Si3As4 (space group P-43m), -1.5% uniaxial strain along [111] | r2SCAN | V/N 21 A^3/atom
chalcopyrite magnesium germanium arsenide, ε$_{biax}$ = -1.2% in the (100) plane | TASK | harmonic mean of the directional hole effective masses 0.263 m_e
HoOF (space group R-3m) | SevenNet-0 (machine-learned potential) | polycrystalline shear modulus in the Voigt-Reuss-Hill approximation 60.68 GPa | polycrystalline Young's modulus (Hill) 157.5 GPa | single-crystal elastic constant C11 223.9 GPa | single-crystal elastic constant C12 94.60 GPa | single-crystal elastic constant C13 88.26 GPa | single-crystal elastic constant C33 185.8 GPa
Li$_2$CsCl$_3$ (space group #115) | r2SCAN | bulk modulus B 23 GPa
CdGeI$_4$ (space group #12) | HSE06 | calculated minimum vertical band gap 2.882 eV
Re$_2$WS$_4$Se$_2$ (space group #187) | mBEEF (remark: doubtful: it includes the strain energy of another functional's geometry) | heat of formation -0.2 eV/atom
lead dioxide (PbO$_2$) (space group #141) | HSEsol | calculated band-gap energy 0.8 eV [experimental value: PbO2 (β, P42/mnm): optical gap 1.7 eV]
NiSrSO$_6$ (space group #149) | MS1 | heat of formation -1.6 eV/atom